First-principles data

r²SCAN gives Li2ScIrO6 [P21/c] a states at the Fermi level of 0.24 per eV per atom.
r²SCAN predicts that CoRu3Zr4 [P4/mmm] has a plasma frequency of 3.97 eV, a rms Fermi velocity of 5.09 ×10⁵ m/s, a resistivity times mean free path of 17.9 ×10⁻¹⁶ Ω m², a lowest plasma frequency of 3.16 eV, a highest plasma frequency of 4.32 eV and a resistivity times mean free path along best axis of 15.7 ×10⁻¹⁶ Ω m².
HSE06 gives Ag2CdSe4Sn [Pm] a computed band gap with spin-orbit coupling of 0.00 eV.
r2SCAN+U+rVV10 gives Cl6CoPuRb [C2] a magnetic moment of 0.2 μB per atom.